DFT results

crystal, space group, system, method, remark, result
reaction Al(iPr-amd)* → Al* + iPr-amd* on Al/Cu-terminated θ-CuAl2(101), -, "iPr-amd: N,N'-diisopropylacetamidinate", rev-vdW-DF2, this method missed its lab check; the saddle has no imaginary mode on a rigid slab; the surface itself rearranges, activation barrier relative to the adsorbed reactant 0.57 eV
h-boron nitride, -, "hydrogen at an interstitial site paired with silicon at the boron position, at the measured lattice, charge +1, spin 1/2, about Cs symmetry, nucleus: B with 3 N at 1.42 to 1.47 Å, 2.65 Å from the atom with the most spin, mean of 2 alike", HSE06, this charge is never the stable one, CQ(¹¹B) 3.70 MHz; η_EFG 0.14; N↑ − N↓ in the atom's Voronoi cell 0.007 electrons; p contribution to the site's PAW-sphere spin magnetisation 0.003 electrons
wurtzite gallium(III) nitride, -, "silicon at the gallium position paired with cadmium at the gallium position, charge +1, spin 1/2, about C1 symmetry, nucleus: N with 3 Ga at 1.90 to 1.93 Å and 1 Cd at 2.13 Å, 3.53 Å from the atom with the most spin", r2SCAN on HSE06 geometries, in a test radical the isotropic part was over 25% off the all-electron value, ¹⁴N Fermi contact hyperfine constant 4.07 MHz; axial part b of the ¹⁴N hyperfine interaction (A∥ = a_iso + 2b) 3.83 MHz
"Zn0.67Mg0.33O in the flat-layer P6_3/mmc-type hexagonal structure (planarity imposed), cation sites 12.5% occupied by Al and 6.25% vacant for charge neutrality", -, "fully relaxed Zn23Mg16Al6O48 supercell, one special quasi-random structure", HSE06 on r2SCAN+rVV10 geometries, not checked against measurements, "VBM relative to wurtzite, aligned at the anions -0.04 eV; conduction band minimum relative to that of the wurtzite phase, anion-aligned 0.14 eV"
SiH4 adsorbed on Mo(110) with an I precoverage of 6.2 nm⁻², -, slab cell with a surface area of 1.12 nm², optB88-vdW//rev-vdW-DF2, "the same calculation in rev-vdW-DF2 missed its lab check on clean surfaces; the layer rearranges into a higher form than its reference, and a lower one may exist; it may split as it lands", E_ads (negative if bound) -0.19 eV
bare Si(001) slab with the (2×1) reconstruction, -, "band of the symmetric Ge-H stretch of GeH2 bonded to two Ge (one mode per cell) at the reacting site after the step Ge2H6(g) → Ge2H5* + H* (at the two atoms of one dimer (bare Si and bare Ge)), 2.4 nm² per periodic cell", rev-vdW-DF2, the product may have lower forms, harm. freq. 2012 cm-1
monoclinic gallia, -, "oxygen interstitial paired with zirconium at the gallium position, charge -1, on the Ga site with 6 O at 1.94 to 2.07 Å, atom: O with 2 Ga at 1.91 to 1.92 Å, 1 Zr at 2.04 Å and 4 O at 2.29 to 2.46 Å, part of the defect", r2SCAN, -, ground-state Bader charge of O -1.26 e
"Ru(0001)-(2×2)-O (hcp hollow, 1/4 ML)", -, "band of the C-H stretch of CH3 bonded to N (the 4th highest in wavenumber of 4 such; one mode per cell) at the reacting site after the step Hf(NMe2)4 → Hf(NMe2)3* + NMe2*, 1.0 nm² per periodic cell", PBEsol, the product may have lower forms, average length of the stretching bonds 1.140 Å
(10-10) face of α-quartz SiO2 carrying 7.6 vicinal silanol groups per nm², -, "etch step (*O)3Si(OH) + H2O(g) + H2O(g) → (*O)2Si(OH)2 + *OH + H2O(g) (H2O breaking the Si-O back bond, with a second H2O as the proton's relay), A_cell = 1.31 nm²", HSE06-D3(BJ)//r2SCAN+rVV10, -, "computed electronic gap of the starting thin slab model, counting surface states 7.54 eV; highest occupied level of the slab relative to the vacuum level before reaction -9.41 eV; E_LUMO − E_vac of the slab before reaction -1.87 eV; computed HOMO–LUMO gap of the thin slab after the step (including surface states, any gaseous product removed) 7.38 eV; E_HOMO of the reacted slab (E_vac = 0, any gas product removed) -8.88 eV; lowest unoccupied energy level of the slab relative to vacuum after the reaction step and removal of any gaseous product -1.50 eV"
aqueous-phase reaction of HF with Si(OH)3-SiF3 (Si cluster model) that breaks the Si-Si bond, -, "associative pathway, 3 additional explicit waters, etchant concentration 1 mol/L", LC-ωPBE-D3(BJ)/SMD//B3LYP-D4, this method missed its lab check, "free energy of the pre-reaction complex with respect to the isolated reactants at 25 °C 15.5 kJ/mol; G_rel of the 1st TS (Si–F formation with 2-fold H transfer, 25 °C, separated reactants as reference) 35.7 kJ/mol; ΔG(INT1, adduct) at 25 °C relative to separated reactants 17.2 kJ/mol; relative Gibbs energy of TS2 (Si-Si cleavage, 25 °C, separated reactants = 0) 53.4 kJ/mol; Gibbs free energy change at 25 °C from the separated reactants to the second intermediate, with the bond broken and a new group bonded to the central atom 24.9 kJ/mol; ΔG of the product complex vs. separated reactants (25 °C) -105.4 kJ/mol"
diamond-cubic Ge, Fd-3m, "Cr on Ge's site, at the measured lattice, charge 0, spin 1, about Td symmetry, nucleus: Ge with 4 Ge at 2.45 Å, 7.97 Å from the atom with the most spin, mean of 12 alike", r2SCAN on HSE06 geometries, may be spin-contaminated; the isotropic part lacks core polarization, isotropic hyperfine coupling A_iso of the ⁷³Ge nucleus 1.09 MHz; anisotropic ⁷³Ge hyperfine coupling constant b (A∥ = a + 2b) 0.23 MHz
N on Si's site with added H near the interface of SiO2 on Si0.75Ge0.25(001) strained to Si, -, 3.8 Å into the Si0.75Ge0.25 from interface 1, r2SCAN, one site in one model; not checked against measurements, "binding energy Eb referenced to an isolated H atom, positive for a bound state, with the defect charge unchanged at -1 2.30 eV"
monoclinic HfO2, P21/c, "C on O's site next to Sr on Hf's site, charge -1, spin 1/2, on the O site with 3 Hf at a mean 2.08 Å, about C1 symmetry, nucleus: O with 3 Hf at 2.06 to 2.09 Å, 2.75 Å from the atom with the most spin", HSE06, -, principal component of A(¹⁷O) with the smallest absolute value -9.42 MHz; intermediate-magnitude principal value of the ¹⁷O hyperfine tensor -9.51 MHz; ¹⁷O HFC principal value Aii (greatest in magnitude) -23.7 MHz; core spin-polarisation contribution to A_iso(¹⁷O) 3.68 MHz
"aqueous Sc(OH)2(H2O)-NHSc(OH)2(H2O) + HF reaction (Sc–N cleavage, ScN cluster model)", -, "3 additional explicit water molecules, 1 M etchant, pathway in which the metal first binds the incoming group", ωB97M-V/C-PCM//B3LYP-D4, "this method missed its lab check; the change with temperature is unreliable; the metal has fewer neighbors than in many solids, so may react far more easily than its film; the metal may hold too few waters; ωB97M-V's barriers on metals are below measured ones; forms with a further bridge, which can be much lower, were left out", per-bond log10 TST rate (rate in s⁻¹) for 1 M etchant at T = 80 °C 3.0
a-In-Ga-O (cation ratio In:Ga = 1:2), -, "48 Ga atoms, quenched sample no. 6, free of defects", r2SCAN with semicore states, such values missed their lab check; a learned potential made the glass, mean absolute ⁷¹Ga NQCC (C_Q) over all Ga nuclei 20.4 MHz; mean absolute ⁷¹Ga C_Q of the 33 GaO4 sites 21.0 MHz; mean absolute ⁷¹Ga C_Q of the 14 GaO5 sites 18.4 MHz
sphalerite zinc telluride, -, "antimony at the zinc position, charge-state-specific ground-state geometry", DD-r2SCAN, not checked against measurements, "relaxation volume in charge state +2 with the Fermi level at the valence band maximum 31.3 Å3; ΔV_rel (q = +2, EF = EC) 65.1 Å3; biaxial strain coefficient of the formation energy ((001) plane, tensile strain positive) in charge state +2, Fermi energy at the valence-band maximum -91 meV/%; dE^f/dε under [110] uniaxial tension, charge state +2, EF = EV -45 meV/%"